First-principles data

Calculations on CoMnTiGe (#216) with SevenNet-0 (machine-learned potential) yield a longitudinal sound speed in the polycrystalline material of 5.225 km/s, a polycrystalline transverse sound velocity of 2.146 km/s and a θD from elastic constants of 310.8 K.
With HSE06 hybrid DFT, we obtain for the point defect Al(Cu) (site 1 of 2) in kesterite CZTSe (#82) (on 1 of 8 sublattice sites) (remark: doubtful: it includes the strain energy of another functional's geometry) an energy of substitution of 0.73 eV.
Calculations on the (001) surface of SrTeO4 (C2/c) (4.1 Å film) with r2SCAN meta-GGA yield an electron affinity χ of 3.84 eV.
With HSE06 hybrid DFT, we obtain for the neutral point defect S(Sn) (site 1 of 3) in HgSn3Pb2S6 (#1) (periodic cell with 36 atoms) a calculated width of the largest electronic gap close to EF of 0.708 eV and a calculated E_gap (HOMO-LUMO) of 0.708 eV.